At the r2SCAN+rVV10 level, a supported Zn_4 cluster on bare TiC(100) (most stable configuration found, no reaction with the surface) (remark: this method missed its lab check) shows a binding energy per atom against isolated adatoms (positive if bound) of 0.84 eV, an energy to detach one atom as an isolated adatom of 1.12 eV, an energy per atom relative to the bulk metal of 0.43 eV, a binding energy per atom against free atoms (positive if bound) of 1.26 eV and an energy to split into adsorbed clusters of 2 and 2 atoms of 1.21 eV.